Calculated properties

We ran r2SCAN+rVV10 on the (001) surface of Ca2RuSi2 in C2/m (8.8 Å film) and found that its work function is 3.1 eV.
We ran BLYP on the CoGe₂ (101) surface in I4/mcm (7.5 Å thick) and found that its work function is 4.1 eV.